Simulation summary

Crystal & System & Theory & Remark & Result \\
\hline
amorphous In-Ga-Zn oxide (In:Ga:Zn = 1:3:2) & O atom (of a hydroxyl; neighbours Ga at 1.83 Å (which has 4 O), Zn at 1.92 Å (4 O); H at 0.981 Å; 0.98 Å from the defect) at interstitial H (charge +1; as a hydroxyl; nearest metals Ga at 2.4 Å, Zn at 2.6 Å, Ga at 2.7 Å, Ga at 2.9 Å and Zn at 3.0 Å) & r²SCAN & such values missed their lab check; a learned potential made the glass & electric quadrupole coupling constant C_Q of the O-17 nucleus 6.84 MHz; asymmetry parameter η of the electric field gradient tensor 0.79 \\
amorphous Ga-Zn oxide (Ga:Zn = 1:2) & O atom (bonded to 2 Ga and 1 Zn; 2.83 Å from the defect) at an O vacancy holding one H (charge -1; as H on metal; the missing O was bonded to 1 Ga and 3 Zn; nearest metals Zn at 1.8 Å, Zn at 1.9 Å, Zn at 1.9 Å, Ga at 2.3 Å and Zn at 3.2 Å) & HSE06 on r2SCAN geometries & such values missed their lab check; a learned potential made the glass; metals trap two of the electrons, and in HSE06 such forms are almost never as stable as charge +1 & electric quadrupole coupling constant C_Q of the O-17 nucleus 5.12 MHz \\
amorphous InGaO_x (In/Ga = 1/2) & O atom (bonded to 3 In and 1 Ga; 2.77 Å from the defect) at an O vacancy holding one H (charge +1; as H on metal; the missing O was bonded to 2 Ga; nearest metals Ga at 1.8 Å, Ga at 2.0 Å, Ga at 2.7 Å, In at 3.3 Å and In at 3.6 Å) & r²SCAN & such values missed their lab check; a learned potential made the glass & electric quadrupole coupling constant C_Q of the O-17 nucleus 3.42 MHz; asymmetry parameter η of the electric field gradient tensor 0.37 \\
amorphous In$_2$O$_3$ & O atom (bonded to 4 In at 2.14 to 2.21 Å), defect-free, quenched sample 5 & r²SCAN & such values missed their lab check; a learned potential made the glass & electric quadrupole coupling constant C_Q of the O-17 nucleus 1.53 MHz; asymmetry parameter η of the electric field gradient tensor 0.68 \\
amorphous InGaO_x (In/Ga = 1/5) & O atom (bonded to 3 Ga at 1.83 to 2.09 Å), defect-free, quenched sample 4 & r²SCAN & such values missed their lab check; a learned potential made the glass; the sign means little, as η is near 1 & electric quadrupole coupling constant C_Q of the O-17 nucleus 5.50 MHz; asymmetry parameter η of the electric field gradient tensor 0.90 \\
amorphous Ga-Zn oxide (Ga:Zn = 1:1) & O atom (bonded to 2 Ga and 1 Zn at 1.83 to 2.01 Å), defect-free, quenched sample 7 & r²SCAN & such values missed their lab check; a learned potential made the glass & electric quadrupole coupling constant C_Q of the O-17 nucleus 4.95 MHz; asymmetry parameter η of the electric field gradient tensor 0.58 \\
amorphous InGaO_x (In/Ga = 3/1) & O atom (bonded to 3 In and 1 Ga; 3.49 Å from the defect) at an O vacancy (charge 0; the missing O was bonded to 4 In; nearest metals In at 1.5 Å, In at 2.2 Å, In at 2.2 Å, In at 2.5 Å and In at 3.7 Å) & LAK on r2SCAN geometries & such values missed their lab check; a learned potential made the glass; the sign means little, as η is near 1 & electric quadrupole coupling constant C_Q of the O-17 nucleus 1.55 MHz \\
amorphous Ga-Zn oxide (Ga:Zn = 1:5) & O atom (bonded to 1 Ga and 3 Zn; 2.80 Å from the defect) at an O vacancy (charge 0; the missing O was bonded to 1 Ga and 2 Zn; nearest metals Zn at 1.6 Å, Zn at 1.6 Å, Ga at 2.4 Å, Zn at 2.7 Å and Zn at 2.8 Å) & HSE06 on r2SCAN geometries & such values missed their lab check; a learned potential made the glass & electric quadrupole coupling constant C_Q of the O-17 nucleus -2.93 MHz \\